Al₃CuIr₂Ru₂ (No. 166), (10-10) facet, 4.9 Å thick film by PBEsol → electron work function 4.88 eV
Sr3Mg2Al4 (C2/m), (010) surface, 9.6 Å film by optB88-vdW → electron work function 3.45 eV
LaCo2Zn5 (Immm), (010) surface, 7.2 Å film by HSE12s → electron work function 3.88 eV
Pt₃Yb (No. 221), (111) facet, 9.3 Å thick film by HSE06 → electron work function 4.15 eV
SnFe₃ (No. 194), (10-10) facet, 13.9 Å thick film by HSE06 (remark: doubtful) → electron work function 4.46 eV
Au2Cu3InSn6 (P-3m1), (10-10) surface, 7.4 Å film by PBEsol → electron work function 4.34 eV
CuHf₃ (No. 123), (110) facet, 11.0 Å thick film by PBEsol → electron work function 4.04 eV
MnMoNbTa (No. 99), (110) facet, 11.0 Å thick film by PBEsol → electron work function 4.57 eV
MgAu4CuAl2 (R-3m), (10-10) surface, 3.9 Å film by PBEsol → electron work function 4.29 eV
ZrPtSi (P-62m), (10-10) surface, 20.8 Å film by r2SCAN+D3(BJ) → electron work function 4.46 eV
AlZn₃Y₄ (No. 166), (10-10) facet, 5.8 Å thick film by r2SCAN+D3(BJ) → electron work function 3.22 eV
Mg₄Ca₃ (No. 139), (101) facet, 11.1 Å thick film by WC → electron work function 2.43 eV
Cu₅Rh (No. 12), (010) facet, 7.3 Å thick film by HSE06 → electron work function 4.58 eV
ZrSc₂YSb₂ (No. 107), (100) facet, 4.2 Å thick film by r2SCAN+SOC → electron work function 3.41 eV
Ti₃AsSe₃ (No. 176), (0001) facet, 8.8 Å thick film by r2SCAN+rVV10 → electron work function 4.54 eV
CoTi (No. 62), (100) facet, 5.2 Å thick film by PBEsol → electron work function 3.43 eV
TiHf₃Te₈, freestanding sheet by GAM → electron work function 4.66 eV
Pt2Al3, (11-20) film, about 8 Å thick, with Ga for the outermost Al by r2SCAN → electron work function 4.83 eV
Co₃TaTi₂ (No. 74), (001) facet, 5.9 Å thick film by HSE06 → electron work function 4.24 eV
InY₅Te₄, thin film exposing the (001) face, thickness ≈ 9 Å, indices referred to the ordered cell, Tl substituted for the outermost In by HISS → electron work function 3.10 eV
PtTi₂, thin film exposing the (100) face, thickness ~8 Å, Cu replacing the outermost Pt atoms by r2SCAN → electron work function 3.42 eV
Y₂Ge₃ (No. 71), (001) facet, 12.5 Å thick film by r2SCAN+SOC → electron work function 2.17 eV
La2Zr3Zn2, (11-20) film, about 8 Å thick (on the ordered crystal's own axes), with Lu for the outermost La by PBEsol → electron work function 3.62 eV
PtCoZr₄ (No. 124), (101) facet, 8.3 Å thick film by HSE03 → electron work function 3.56 eV